Simulation summary

oxygen interstitial (O_i) in the vicinity of the monolayer MoS<sub>2</sub>/a-HfO<sub>2</sub> interface, 0.0 Å into the monolayer MoS2 from interface 2, bonded to 1 Hf + 1 S at charge 0, bonded to 1 Hf + 1 S at charge -2; HISS (remark: one site in one model; a metastable level in HSE06; includes a wider rearrangement of the stack; not converged with the cell's size; the same calculation in HSE06 missed its lab check); (0/-1) charge transition level above the VBM of monolayer MoS<sub>2</sub> 2.10 eV; (-1/-2) charge transition level above the VBM of monolayer MoS<sub>2</sub> 2.00 eV